DFT results

We ran r2SCAN on the lead scandium niobium oxide Pb2ScNbO6 (P21/c) and found that its ⟨q_Bader⟩(Pb) is 1.42 e, its ⟨q_Bader⟩(Sc) is 2.12 e, its ⟨q_Bader⟩(Nb) is 2.86 e and its ⟨q_Bader⟩(O) is -1.30 e.
When Li2BaSrAsP (P3m1) is calculated with r²SCAN+SOC, the spin-orbit split-off energy is 0.19 eV, the SOC-induced valence-band spin splitting is 0.00 meV and the conduction-band spin splitting Δ_c is 0.00 meV.